Within r2SCAN meta-GGA, Zn substituting for Cu in CuSnSb (F-43m) (1 in 8) (remark: doubtful) is found to have a substitution energy of 0.39 eV.